[DD-PBE0 on HSE06 geometries] alpha-quartz SiO2 (P3221), Tc on Si's site, charge -1, spin 2, about C2 symmetry, nucleus: O with 1 Si at 1.57 Å and 1 Tc at 1.93 Å, 1.93 Å from the atom with the most spin, mean of 2 alike: isotropic ¹⁷O hyperfine coupling a = -7.30 MHz, axial ¹⁷O hyperfine coupling b (A∥ = a + 2b) = 1.99 MHz, quadrupole coupling eQVzz/h of ¹⁷O = -3.70 MHz, net spin on the atom (in its Voronoi cell) = 0.142 electrons
[HSE06-D3(BJ)//r2SCAN+rVV10] amorphous HfO2 with 6.7×10¹⁴ OH/cm², reaction O-H* + O-HfCl3* → (O)2HfCl2* + HCl (later ligand exchange; following O-H* + HfCl4 → O-HfCl3* + HCl; the grafted Hf is bonded to one O and one OH of the surface), 1.19 nm² cell (remark: not checked against measurements; may be largely strain; one patch of a glass that a learned potential made): reaction energy (to the separated products) = 1.20 eV, reaction energy (to the adsorbed products, before desorption) = 0.72 eV, desorption energy of the gaseous product = 0.48 eV